DFT (r2SCAN) gives a Zn atom (bonded to 6 O at 1.98 to 2.47 Å) in amorphous Ga-Zn-O with Ga:Zn = 2:1 (defect-free, melt-quenched sample 3) (remark: such values missed their lab check; a learned potential made the glass) a ⁶⁷Zn quadrupole coupling C_Q (eQV_zz/h) of 19.4 MHz and an EFG asymmetry parameter η of 0.62. DD-r²SCAN gives a defect pair of a substitutional La impurity at the Hf site and a vacant O site (LaHf–VO) in hafnium zirconate (HfZrO4) (Pc) (chemically ordered alloy, most stable configuration at every charge state) (remark: the supercell may bias an open shell's anisotropy; not checked against measurements) a slope of the defect formation energy versus biaxial strain in the (001) plane (tensile positive) for charge state 0 of -163 meV/% and a strain coefficient of the formation energy for uniaxial stress along [100], tension positive, charge state q = 0 of -58 meV/%. harmonic transition-state theory on rev-vdW-DF2 gives the elementary step CH2* → H* + CH* on an Si-terminated MnP-type RhSi(011) slab (lattice setting b < a < c) carrying 12.6 preadsorbed Si per nm² (supercell area of 1.58 nm²) (remark: this method missed its lab check on clean surfaces' barriers; the search may have missed a lower arrangement of the layer) a log10 of the forward rate constant in s⁻¹ at 200 °C of -0.5, a log10 of the forward rate constant in s⁻¹ at 300 °C of 1.9, a log10 of the forward rate constant in s⁻¹ at 400 °C of 3.6 and a log10 of the site-normalized backward rate constant in s⁻¹ at unit coverages, 300 °C of -2.4. DFT (r2SCAN) gives dissolved Au in TaN (P-62m) (rich limits set by the pure elements or spontaneous vacancies, ignoring other compounds) (remark: not checked against measurements; may not be converged with the cell's size; this route is in doubt) an equilibrium interstitial diffusion activation energy Q in the Ta-rich limit, measured from its lowest-energy site of 7.76 eV and an equilibrium interstitial diffusion activation energy Q in the N-rich limit, measured from its lowest-energy site of 10.46 eV. hybrid DFT (HSE06) predicts that a substitutional Hg impurity at the Al site (HgAl) in aluminium nitride (AlN) (charge +1, spin 1, about Cs symmetry, nucleus: Al with 4 N at 1.88 to 1.90 Å, 1.9 Å from the atom with the most spin) (remark: the isotropic part lacks core polarization) has a smallest-magnitude principal value of the ²⁷Al hyperfine tensor of -8.62 MHz, an intermediate-magnitude principal value of the ²⁷Al hyperfine tensor of -9.72 MHz and an aluminum-27 A-tensor principal value with the largest magnitude of -10.1 MHz. rev-vdW-DF2 gives the H2O2* → 2 OH* reaction on the (111) facet of Ir carrying 1.9 EtCp ligands per nm² (supercell area of 1.61 nm²) (remark: this method missed its lab check on clean surfaces' barriers; it binds differently on the clean surface; the clean surface's cell may differ in width) a ΔETS relative to the clean surface (gas-phase reference for both) of -0.11 eV. hybrid DFT (HSE06) predicts that a substitutional Ru impurity at the Ga site (RuGa) in gallium mononitride (GaN) (charge +2, spin 1/2, about Cs symmetry, nucleus: Ga with 4 N at 1.92 to 2.05 Å, 3.24 Å from the atom with the most spin, mean of 2 alike) (remark: the isotropic part lacks core polarization) has an isotropic hyperfine parameter a(⁶⁹Ga) of 29.7 MHz and a dipolar hyperfine coupling T(⁶⁹Ga) (A∥ = A_iso + 2T) of 6.83 MHz. hybrid DFT (HSE06) gives a substitutional W impurity at the Si site (WSi) in zinc-blende SiGe (an ordered alloy, charge 0, spin 1, about Td symmetry, nucleus: W with 4 Ge at 2.48 to 2.49 Å, part of the defect and with the most spin) (remark: transition-metal guests' couplings missed their lab check; the orbital term is left out, and may be large; the isotropic part lacks core polarization; in a test radical the isotropic part was over 25% off the all-electron value) a dipolar hyperfine constant T(¹⁸³W) (A∥ = A_iso + 2T) of 0.00 MHz. RPBE predicts that an ordered alloy with Sb substituting for 1 of 8 As atoms in gallium monoarsenide (GaAs) (F-43m) (electrically neutral F-43m cell of Ga8As7Sb, tensile test along [111], fully relaxed apart from the imposed strain) (remark: not checked against measurements; earlier instabilities weren't tested) has an ideal tensile strength (ITS, first local maximum in true stress) of 8.88 GPa, a nominal tensile strain at the stress maximum of 13.8 % and a relative change in ideal tensile strength (ITS) compared with the undoped material of -7.2 %. TASK gives V_O+NH near the interface of amorphous HfO2 on amorphous SiO2 (1.2 Å deep in a-HfO2, measured from interface 1) (remark: one site in one model; shallow levels aren't counted; the passivant doesn't stay bonded at the defect; includes a wider rearrangement of the stack; a more oxidized form may be more stable; its depth differs with its charge) a stable charge state at the VBM of amorphous HfO2 of 6 e and a stable charge state with the Fermi level at the conduction band minimum of a-HfO2 of 0.00 e. r²SCAN+rVV10 predicts that the band of the skeletal bend at C bonded to two C and three Ru (one mode per cell) at the reacting site after the step RuCp2 → C10H9Ru* + H* (RuCp2 dissociates at a C-H bond of a ring) on O/Ru(0001) at θ = 1/4 ML, hcp hollow sites, (2×2) (1.0 nm² surface cell) (remark: not checked against measurements; the product may have lower forms) has a surface-normal component of the infrared intensity per cell of 0.0 km/mol. DFT (r2SCAN) gives defect complex of Sn_Ga and H near the interface of amorphous HfO2 on amorphous InGa3Zn2O8 (1.2 Å deep in a-InGa3Zn2O8, measured from interface 1) (remark: one site in one model; shallow levels aren't counted; includes a wider rearrangement of the stack) an equilibrium charge state over the entire bandgap of amorphous InGa3Zn2O8 of 2 e.